Q: What does r2SCAN give for TlNb2CTe2 in P-3m1, trigonal?
A: The formation energy per atom is -0.49 eV per atom.

Q: What does HSE06 give for Ba2BiScO6 in Fm-3m, cubic?
A: The computed smallest direct band-gap energy Eg,dir is 3.49 eV.

Task: estimate the r²SCAN+U result for RaBaFeTeO6 in C2/m, monoclinic.
Answer: mass per unit volume 7.28 g cm⁻³

Task: estimate the HSE06 result for LiLa(CN2)2 in C2/c, monoclinic.
Answer: computed band gap 3.66 eV